{"formula": "zinc-blende SiGe", "sg": "F-43m", "xc": "PET-OMat-S (machine-learned potential)", "energy relative to the ordered Pmma structure [meV atom⁻¹]": 6.577}
{"formula": "TaSbO5", "sg": "Pmmm", "xc": "HSE03", "remark": "doubtful: it includes the strain energy of another functional's geometry", "energy relative to the ordered Pmma structure [meV atom⁻¹]": 15.57}